## HfO2 (Pca21), interstitial O, charge +1, spin 1/2, about C1 symmetry, nucleus: O with 3 Hf at 2.04 to 2.17 Å, 2.43 Å from the atom with the most spin
r2SCAN on HSE06 geometries results
remark: this charge is never the stable one; the electron may be partly the host's own
C_Q(¹⁷O): 1.10 MHz
spin density integrated over the atom's Voronoi cell: 0.069 electrons